DFT results

crystal & symmetry & system & functional & remark & result \\
\hline
Mn4Al5Si3 & Cm & - & r2SCAN & - & magnetic moment 0.00 Bohr magnetons per atom \\
potassium hexafluoroaurate (KAuF6) & R-3 & - & HSE06 & - & theoretical Eg^dir 4.44 eV; theoretical band gap with SOC 4.41 eV \\
CsTa14W2Si16N40 & C2 & - & r2SCAN & - & ΔHf -1.23 eV atom⁻¹ \\
RbScO(CN2) & P4/nmm & - & r2SCAN+rVV10 & - & ΔHf -1.53 eV atom⁻¹ \\
Li6Ga5N7 & R3m & - & r2SCAN & - & theoretical energy gap 1.18 eV \\
RuRhGe3 & P-4c2 & (113) surface & r2SCAN & perhaps lowered by a distortion & specific surface energy 0.83 J/m² \\
manganese uranate (MnUO4) & Imma & - & r2SCAN+U & - & elastic shear modulus 54 GPa; modulus of elasticity 135 GPa \\
KSr4GaAs2Te3 & P42/m & neutral Te vacancy, Te-rich & r2SCAN+rVV10 & - & E_f 4.11 eV \\
Sc2O2Te & I4/mmm & - & r2SCAN+rVV10 & - & compression modulus 101 GPa \\
BaMn(PO4)2 & C2/m & - & r2SCAN+U & - & compression modulus 77 GPa \\
Ba10Ni5Ta4O30 & R-3m & (0001) facet, spin polarisation off & r2SCAN+U & - & IP 4.50 eV \\
Al2SnS4 & P43212 & - & HSE06 & - & theoretical energy gap 2.74 eV \\
Ti2GaAl4Si & Cmmm & - & PBEsol & - & elastic shear modulus 97 GPa; modulus of elasticity 228 GPa \\
Zr6Pd16Ge7 & Fm-3m & - & r2SCAN & - & crystallographic density Dx 9.76 g cm⁻³; signed distance to the hull of all other phases (positive above) 85 meV per atom; cohesive energy (E_coh) 5.08 eV atom⁻¹; DOS(EF) 0.46 per eV per atom \\
Ba2O & Ibam & - & r2SCAN+rVV10 & - & volume 48.4 Å³ per atom \\
Al5Cr2V5O18 & P-1 & (010) surface & r2SCAN & - & specific surface energy 1.73 J/m² \\